Calculated properties

| crystal | space group | system | theory | energy of formation [eV] |
|---|---|---|---|---|
| SnCd₅ | R32, #155 | neutral Cd-site vacancy (V_Cd) (next to 10 Cd and 2 Sn), Sn-rich limit, 24-atom supercell | MACE-MPA-0 (machine-learned potential) | 0.22 |